Computed values

formula, case, method, remark, total energy relative to the perovskite end members (0.5 BaTiO3 + 0.5 CaTiO3) [meV per formula unit]
BaTiO3–CaTiO3 perovskite superlattice with (001) orientation, "period of 1 + 1 cation planes, relaxed to zero stress", DFT (PBEsol), not checked against measurements, 149.9